Q: What does DD-RSH-CAM give for vanadium (V, which isn't a vacancy) on Cd's site in wurtzite CdSe in P63mc?
A: The nearest-neighbour distance d_NN of V (neighbour: Se), charge +1 is 2.48 Å, the off-center displacement of V (charge state +1) is 0.01 Å, the nearest-neighbour distance d_NN of V (neighbour: Se), charge 0 is 2.59 Å and the off-center displacement of V (charge state 0) is 0.13 Å.